Simulation summary

[AM05] Rh2AgGa3 in P4/mmm: mean atomic volume = 14.4 Å^3/atom
[DFT (r2SCAN)] Cs2AgAuTiS4 in C222, P = 0.5 GPa: static dielectric constant = 8.7
[PET-OMat-S (machine-learned potential)] HfTaNbC3 in P4mm: mean atomic volume = 11.7 Å^3/atom
[mTASK] Na2MgZrSe4 in P2/m, (010)-plane biaxial strain: +1%, cell clamped out of plane: calculated minimum vertical band gap = 1.702 eV
[DFT (LDA)] WMoGe4 in P4/mmm: density of states N(E) averaged over approximately EF ± 0.4 eV = 0.269 states/eV per atom
[DFT (r2SCAN)] ZnGaPO in Pca2_1: lowest zone-centre optic mode frequency (negative when imaginary) = 84.90 cm-1, orientationally averaged electronic relative permittivity εr,∞ = 7.198, static refractive index n(0) averaged over directions = 2.683
[SevenNet-l3i5 (machine-learned potential)] PtNi in R-3m, biaxial ε∥ = +1%, (11-20) plane: elastic strain energy = 2.871 meV atom⁻¹, half-trace of the in-plane stress tensor (compression negative) = 3.385 GPa
[PET-OMAD-S (machine-learned potential)] wurtzite zinc(II) selenide in P6_3mc: shear modulus (VRH average) = 29.04 GPa, isotropic Young's modulus in the Voigt–Reuss–Hill (VRH) scheme = 75.71 GPa, single-crystal elastic constant C11 = 106.1 GPa, single-crystal elastic constant C12 = 49.12 GPa, single-crystal elastic constant C13 = 36.73 GPa, single-crystal elastic constant C33 = 120.3 GPa [measured: ZnSe (F-43m): shear modulus = 29.1 GPa, Young's modulus = 67 GPa (polycrystal, standard CVD)]
[DFT (r2SCAN)] MnGa2 in P6/mmm: net magnetization = 0.00 μB/atom
[PET-OMat-S (machine-learned potential)] Ru3RhAl4 in Cmmm (remark: without LO-TO splitting): top zone-centre optical mode = 341 cm-1
[GW (G0W0@r²SCAN)] Li2ScTlS2Se2 in P1: calculated electronic band gap = 3.06 eV
[hybrid DFT (HSE06)] La4YSi2O12 in Cm: mean atomic volume = 13.8 Å^3/atom